Computed values

formula & space group & case & theory & remark & result \\
\hline
HfZrO4 & Pc & Rh on Hf's site, net spin 1 μB at charge -4 and 0 μB at charge -5, in a metastable form at charge -5 & hybrid DFT (HSE06) & it has rearranged away from the named sites; one charge is never the lowest (negative U); such barriers missed their lab check, and real ones can be far lower & classical capture barrier from the configuration-coordinate curves (electron capture at charge -4) 0.09 eV; Marcus capture barrier (electron capture at charge -4) 0.08 eV \\
monoclinic HfO$_{2}$ & P2$_{1}$/c, monoclinic & S$_{\mathrm{O}}$–V$_{\mathrm{O}}$ complex, on the O site with 3 Hf neighbours at a mean 2.08 Å and the O site with 3 Hf neighbours at a mean 2.08 Å, net spin 1 μB at charge +1 and 0 μB at charge 0, in a metastable form at charge 0 & HISS & such barriers missed their lab check, and real ones can be far lower & classical capture barrier from the configuration-coordinate curves (electron capture at charge +1) 0.09 eV; Marcus capture barrier (electron capture at charge +1) 0.06 eV \\
wurtzite BeO & P6$_{3}$mc, hexagonal & B$_{\mathrm{Be}}$, net spin 0 μB at charge +1 and 1 μB at charge 0 & hybrid DFT (HSE06) & one charge is never the lowest (negative U); one vibration describes it poorly; from an extrapolated curve; such barriers missed their lab check, and real ones can be far lower & classical capture barrier from the configuration-coordinate curves (electron capture at charge +1) 0.48 eV; Marcus capture barrier (electron capture at charge +1) 0.32 eV; Marcus capture barrier (hole capture at charge 0) 1.34 eV \\
zinc-blende SiGe & F-43m & vacancy of Ge next to a vacancy of Ge, an ordered alloy, net spin 1 μB at charge -1 and 0 μB at charge -2 & hybrid DFT (HSE06) & the same atoms are lower as another defect; from an extrapolated curve; such barriers missed their lab check, and real ones can be far lower & classical capture barrier from the configuration-coordinate curves (electron capture at charge -1) 0.04 eV \\
MgO & Fm-3m & Cr on Mg's site, net spin 3 μB at charge +1 and 4 μB at charge 0 & DFT (r2SCAN) & from an extrapolated curve; such barriers missed their lab check, and real ones can be far lower & classical capture barrier from the configuration-coordinate curves (electron capture at charge +1) 0.00 eV \\
anatase TiO2 & I41/amd & Mg on Ti's site, net spin 2 μB at charge +2 and 1 μB at charge +1 & DD-r2SCAN & the same atoms are lower as another defect; the host also self-traps holes; from an extrapolated curve; such barriers missed their lab check, and real ones can be far lower & classical capture barrier from the configuration-coordinate curves (hole capture at charge +1) 0.05 eV; Marcus capture barrier (hole capture at charge +1) 0.06 eV \\
ZnGaInO$_{4}$ & P2/m, monoclinic & Si$_{\mathrm{Ga}}$–F$_{\mathrm{i}}$ complex, with its cations ordered, net spin 1 μB at charge +1 and 0 μB at charge 0, in a metastable form at charge 0 & DD-r2SCAN & the same atoms are lower as another defect; one vibration describes it poorly; the carrier changes its orbital on the way; from an extrapolated curve; such barriers missed their lab check, and real ones can be far lower & classical capture barrier from the configuration-coordinate curves (hole capture at charge 0) 0.00 eV \\
beta-Si$_{3}$N$_{4}$ & - & C$_{\mathrm{Si}}$–Ge$_{\mathrm{Si}}$ complex, net spin 1 μB at charge -1 and 0 μB at charge -2 & hybrid DFT (HSE06) & from an extrapolated curve; such barriers missed their lab check, and real ones can be far lower & classical capture barrier from the configuration-coordinate curves (hole capture at charge -2) 1.41 eV \\